Calculated properties

Q: What does HSE06 hybrid DFT give for interstitial O near the interface of SiO2 on 4H-SiC(11-20) (1.0 Å into the amorphous SiO2 from interface 2, bonded to 2 Si at charge +2, bonded to 2 Si at charge -2) (remark: one site in one model; shallow levels aren't counted; includes a wider rearrangement of the stack; its rebonding leaves an atom further out short of a bond; the defect moves or rebonds away from this site; its depth differs with its charge)?
A: The thermodynamically stable charge state with E_F at the 4H-SiC valence band maximum is 2 e and the thermodynamically stable charge state with the Fermi level at the 4H-SiC CBM is -2 e.